Computed values

compound	system	method	result
wurtzite-type GaN with zinc substituted on 16.7% and silicon on 16.7% of the cation sites	(0001)-oriented film at -2% biaxial strain, single Ga32Zn8Si8N48 special quasirandom structure	r2SCAN+rVV10	mean Z*_⊥(Ga), perpendicular to c 2.64 e; average Born effective charge of Ga, ∥ c 2.79 e; mean Z*_⊥(Zn), perpendicular to c 1.82 e; average Born effective charge of Zn, ∥ c 1.99 e; mean Z*_⊥(Si), perpendicular to c 3.17 e; average Born effective charge of Si, ∥ c 3.30 e
wurtzite-type GaN with lithium substituted on 2.08% and zirconium on 4.17% of the cation sites	fully relaxed Ga45Zr2LiN48 supercell, one special quasi-random structure	r2SCAN+rVV10	mean Z*_⊥(Ga), perpendicular to c 2.65 e; average Born effective charge of Ga, ∥ c 2.78 e; mean Z*_⊥(Zr), perpendicular to c 3.76 e; average Born effective charge of Zr, ∥ c 4.24 e; mean Z*_⊥(Li), perpendicular to c 0.94 e; average Born effective charge of Li, ∥ c 1.02 e
wurtzite GaN:Ge with 12.5% cation-site substitution and 4.17% of cation sites vacant for charge compensation	fully relaxed Ga40Ge6N48 supercell, one special quasi-random structure	r2SCAN+rVV10	mean Z*_⊥(Ga), perpendicular to c 2.65 e; average Born effective charge of Ga, ∥ c 2.78 e; mean Z*_⊥(Ge), perpendicular to c 3.11 e; average Born effective charge of Ge, ∥ c 3.26 e; mean Z*_⊥(N), perpendicular to c -2.60 e; average Born effective charge of N, ∥ c -2.72 e
Ga0.75Sc0.25N (wurtzite), Lu content 4.17% of cation sites	fully relaxed Ga34Sc12Lu2N48 supercell, one special quasi-random structure	r2SCAN+rVV10	mean Z*_⊥(Ga), perpendicular to c 2.70 e; average Born effective charge of Ga, ∥ c 2.78 e; mean Z*_⊥(Sc), perpendicular to c 3.04 e; average Born effective charge of Sc, ∥ c 3.32 e; mean Z*_⊥(Lu), perpendicular to c 2.87 e; average Born effective charge of Lu, ∥ c 3.19 e